{"formula": "Ti-Ir-Sn compound Ti6IrSn", "sg": "Amm2, no. 38", "xc": "r2SCAN", "density of states at the Fermi level [per eV per atom]": 0.84}
{"formula": "cesium barium plutonium chloride (CsBaPuCl6)", "sg": "P-31c, no. 163", "xc": "r2SCAN+rVV10", "V/N [Å3/atom]": 38}
{"formula": "Mg1 Ni2 O5", "sg": "Cmcm, no. 63", "xc": "r2SCAN+U", "modulus of elasticity in shear [GPa]": 31.4, "Young's modulus of elasticity [GPa]": 82.6, "Poisson's ratio": 0.31, "ρ [g/cm^3]": 3.49, "bulk modulus under hydrostatic loading [GPa]": 69.1, "universal anisotropy factor AU": 3.9}
{"formula": "W2Pd3Pt", "sg": "Pmm2", "xc": "r2SCAN", "heat of formation [eV atom⁻¹]": -0.1}
{"formula": "Ge1 S3 Ta1", "sg": "Pnma, no. 62", "xc": "HSE06", "computed SOC-corrected band gap [eV]": 0.00}
{"formula": "lutetium cobalt germanide (LuCo6Ge6)", "sg": "P6/mmm, no. 191", "xc": "r2SCAN", "plasma frequency ωp [eV]": 2.31, "root-mean-square Fermi velocity [×10⁵ m/s]": 3.42, "ρ0 × λ [×10⁻¹⁶ Ω m²]": 33.8, "smallest principal plasma frequency [eV]": 1.74, "ωp,max [eV]": 3.16, "figure of merit ρλ along the optimal transport axis [×10⁻¹⁶ Ω m²]": 18.9}
{"formula": "ordered Ba0.5Ca0.5Se", "sg": "R-3m, no. 166", "xc": "r2SCAN+rVV10", "first-order pressure coefficient of the electronic gap [meV/GPa]": -47.2, "computed hydrostatic deformation potential of the gap (dE_g/dlnV) [eV]": 2.18, "computed direct band gap deformation potential ∂Eg,dir/∂ln V [eV]": 1.89, "bulk modulus under hydrostatic loading [GPa]": 46.2}
{"formula": "Co5PtAl6", "sg": "Cmmm", "xc": "r2SCAN", "magnetization M [μB per atom]": 0.0}
{"formula": "C16H20N6O8Zn", "sg": "P-1, no. 2", "xc": "r2SCAN+rVV10", "2p-projected electron count per N site in the occupied bands": 3.5, "N 2p-band center vs. VBM (occupied states) [eV]": -4.99, "1s-projected electron count per H site in the occupied bands": 0.5, "H 1s-band center vs. VBM (occupied states) [eV]": -6.39}
{"formula": "Y-Cu-Sn compound Y2CuSn4", "sg": "Amm2, no. 38", "xc": "r2SCAN", "average partial charge on yttrium by Bader partitioning [e]": 1.61, "average partial charge on copper by Bader partitioning [e]": -0.51, "average partial charge on tin by Bader partitioning [e]": -0.68}
{"formula": "rutile-like Mn(dca)2", "xc": "r2SCAN", "Vzz(Mn) [×10²¹ V/m²]": 5.56, "η of the EFG at Mn": 0.01, "magnitude of the Mn quadrupole coupling constant [MHz]": 44.4, "highest nuclear quadrupole resonance frequency of manganese [MHz]": 13.3, "Vzz(C) [×10²¹ V/m²]": -2.56, "η of the EFG at C": 0.07}
{"formula": "Ti-Ni-Cu compound Ti2Ni2Cu3", "sg": "C2/m, no. 12", "xc": "r2SCAN", "mean ε2 over 800–2500 nm (interband only, no Drude term)": 26}
{"formula": "scandium rhodium telluride (Sc6RhTe2)", "sg": "P-62m, no. 189", "xc": "r2SCAN", "plasma frequency ωp [eV]": 1.99, "root-mean-square Fermi velocity [×10⁵ m/s]": 1.96, "ρ0 × λ [×10⁻¹⁶ Ω m²]": 26.6, "smallest principal plasma frequency [eV]": 1.46, "ωp,max [eV]": 2.76, "figure of merit ρλ along the optimal transport axis [×10⁻¹⁶ Ω m²]": 14.5}
{"formula": "Na3Sc2TiTe6", "sg": "C2/m", "xc": "r2SCAN+rVV10", "average atomic basin volume of sodium from Bader analysis [Å3]": 9.9, "average atomic basin volume of scandium from Bader analysis [Å3]": 11.8, "average atomic basin volume of titanium from Bader analysis [Å3]": 12.3, "average atomic basin volume of tellurium from Bader analysis [Å3]": 44.9}
{"formula": "strontium manganese palladium oxide (Sr4MnPdO8)", "sg": "Cmmm, no. 65", "xc": "r2SCAN+U", "logarithmic volume derivative of the magnetic moment": 0.43, "bulk modulus under hydrostatic loading [GPa]": 132}
{"formula": "Mo-Ni-Pt compound MoNiPt6", "sg": "C2/m, no. 12", "xc": "r2SCAN", "bulk modulus K [GPa]": 260}